Calculated properties

Compound, Case, Theory, Remark, ¹⁷O QCC (C_Q) [MHz]
amorphous InGaZnO4 with a low mass density of 5.24 g cm⁻³, "O atom (bonded to 2 In, 1 Ga and 1 Zn; 2.74 Å from the defect) at an O vacancy (charge 0; the missing O was bonded to 1 In, 1 Ga and 1 Zn; nearest metals Ga at 1.5 Å, Zn at 1.7 Å, In at 2.3 Å, Zn at 3.0 Å and Zn at 3.2 Å)", LAK on r2SCAN geometries, such values missed their lab check; a learned potential made the glass; the structure isn't a minimum in HSE06, 3.70